First-principles data

Compound	System	Theory	Remark	Quadrupole coupling C_Q of ¹⁷O [MHz]
non-crystalline InGaZnO$_4$	O atom (bonded to 2 In and 1 Ga; 2.85 Å from the defect) at an O vacancy holding two H (charge +2; as one H on metal and a hydroxyl; the missing O was bonded to 2 Ga and 1 Zn; nearest metals Ga at 1.8 Å, Ga at 1.9 Å, Zn at 2.5 Å, Zn at 3.9 Å and Ga at 3.9 Å)	LAK on r²SCAN geometries	such values missed their lab check; a learned potential made the glass	4.32